Simulation summary

Mo [Im-3m], freestanding [110]-oriented nanowire, 0.79 nm in diameter,, 14-atom repeat unit, axial transport at 300 K, atomic-sphere projection by r2SCAN meta-GGA (remark: magnetic here, unlike the bulk, perhaps spuriously) => relative contribution of under-coordinated atoms to the ballistic conductance 94.0 %
AsNb [I41md], freestanding 0.68-nm-thick (112)-oriented thin film, 6-atomic-layer film with inequivalent surfaces, Nb termination on top, at 300 K, current parallel to [1-10], atomic-sphere projection by r2SCAN meta-GGA (remark: magnetic here, unlike the bulk, perhaps spuriously; functionals differ widely on its moments; gapped, so only thermal carriers conduct and the value is very unsure) => ballistic conductance projected onto layer 1 from the top (Nb), normalised to the total 52.0 %, ballistic conductance projected onto layer 2 from the top (As), normalised to the total 4.4 %, ballistic conductance projected onto layer 3 from the top (Nb), normalised to the total 19.6 %, ballistic conductance projected onto layer 4 from the top (As), normalised to the total 2.0 %, ballistic conductance projected onto layer 5 from the top (Nb), normalised to the total 20.0 %, ballistic conductance projected onto layer 6 from the top (As), normalised to the total 2.2 %
Rh [Fm-3m], free-standing 1.21 nm thick (110) film, 9 atomic layers, with 9.8 Cl atoms/nm² adsorbed in an ordered layer on the top face, 300 K, current along [1-10], by projection on atomic spheres by r2SCAN meta-GGA (remark: magnetic here, unlike the bulk, perhaps spuriously; functionals differ widely on its moments; the adsorbed atoms are so close that they probably repel and overlap) => relative contribution of atomic layer 6 from the top to the ballistic conductance 10.8 %, relative contribution of atomic layer 7 from the top to the ballistic conductance 9.8 %, relative contribution of atomic layer 8 from the top to the ballistic conductance 10.8 %, relative contribution of atomic layer 9 from the top to the ballistic conductance 11.5 %
CoSi [P213], free-standing 0.66 nm thick (100) film, 12 atomic layers, both faces Co/Si-terminated and cut 0.87 Å above the next Co/Si layer, 300 K, current along the more conductive in-plane <100> axis, by projection on atomic spheres by r2SCAN meta-GGA (remark: magnetic here, unlike the bulk, perhaps spuriously; functionals differ widely on its moments) => ballistic conductance projected onto layer 7 from the top (Si), normalised to the total 1.1 %, ballistic conductance projected onto layer 8 from the top (Co), normalised to the total 10.8 %, ballistic conductance projected onto layer 9 from the top (Co), normalised to the total 18.6 %, ballistic conductance projected onto layer 10 from the top (Si), normalised to the total 3.2 %, ballistic conductance projected onto layer 11 from the top (Si), normalised to the total 2.0 %, ballistic conductance projected onto layer 12 from the top (Co), normalised to the total 15.6 %